Computed values

formula	system	theory	remark	Rh-Cl bond length in the transition state (breaking bond) [Å]	ν‡ (magnitude of the imaginary frequency, fixed slab) [cm⁻¹]	net Bader charge on the adsorbate in the activated complex [e]	ZPVE correction to the forward barrier height [eV]
RhCl3(ad) → RhCl2(ad) + Cl(ad) on Al/Rh-terminated RhAl(110) precovered with CH3CH(CH2)CH3 at 3.0 × 10¹⁴ cm⁻²	A = 1.01 nm²	rev-vdW-DF2	the layer rearranges into a higher form than its reference, and a lower one may exist	2.74	104	-1.76	-0.02
RhCl(CO)2(ads) → Rh(CO)2(ads) + Cl(ads) on Rh(211) at an O precoverage of 7.5 nm⁻²	A = 1.07 nm²	rev-vdW-DF2	the barrier may be too high, as the path starts above the reactants' lowest state; the layer rearranges into a higher form than its reference, and a lower one may exist	3.06	19	-0.32	-0.02